Computed values

## Cu<sub>7</sub>Pt<sub>5</sub> in #65
PBEsol results
formation enthalpy: -0.08 eV per atom

## Pd2CuGa in P4/mmm, +1.6% biaxial strain in the (001) plane
HSE06 results
electronic density of states near the Fermi level (within about 0.2 eV): 0.164 states/eV per atom
average band velocity magnitude at E<sub>F</sub>: 7.612 10⁵ m/s
E(ε) − E(0): 4.038 meV/atom
⟨σ<sub>∥</sub>⟩ (tension positive): 2.668 GPa